Computed values

1. HfPtS4 (P2/m, #10): rev-vdW-DF2 (remark: doubtful) hole eff. mass (directional harmonic avg.) 0.580 mₑ
2. CaO6SrTiZr (P-42c, #112), -1% uniaxial deformation along [001]: r²SCAN+D3(BJ)-ATM (remark: doubtful) hole eff. mass (directional harmonic avg.) 1.551 mₑ
3. baddeleyite-type hafnium dioxide, (001) biaxial strain, ε = +1.2%: PBE (remark: doubtful) hole eff. mass (directional harmonic avg.) 2.394 mₑ
4. BaPbTi2O6 (P4/mmm), on the lattice of SrPbTi2O6: PBE (remark: doubtful) hole eff. mass (directional harmonic avg.) 0.865 mₑ
5. NiO (R-3m), +2.4% uniaxial strain along [0001]: PBEsol (remark: doubtful) hole eff. mass (directional harmonic avg.) 0.915 mₑ [measured: unstrained NiO (rocksalt, Fm-3m): hole mass = 6 m_e]
6. CrLiS2 (C2/m, #12): PBE hole eff. mass (directional harmonic avg.) 1.645 mₑ, highest spin magnetic moment among all atomic sites 2.625 μB [measured: CrLiS2 (P-3m1): ordered moment = 2.26 μB (for Cr, powder neutron diffraction)]
7. Al3As3InSb (Ima2, #46), fixed GaAl3As3Sb cell: PBE+D3(BJ) hole eff. mass (directional harmonic avg.) 0.244 mₑ
8. O4SnTe (Pnma, #62): PBE hole eff. mass (directional harmonic avg.) 1.680 mₑ